We ran DFT-r2SCAN on a Ga atom (bonded to 4 O; 2.63 Å from the defect) at interstitial H (charge +1; as a hydroxyl; nearest metals Zn at 2.4 Å, Zn at 2.5 Å, Ga at 2.6 Å, In at 2.8 Å and Zn at 2.8 Å) in a-InGaZnO$_4$ model prepared by cooling at 270 K/ps (remark: not checked against measurements; a learned potential made the glass; includes a lasting rearrangement of the glass; without the cell's charged background, about 0.2 eV higher per unit of positive charge; with the core hole its sign may differ) and found that its initial-state Ga 1s core-level shift (CLS) from the mean Ga binding energy in the defect-free film is -0.19 eV and its defect-induced initial-state shift in the Ga 1s binding energy of the same atom is -0.14 eV.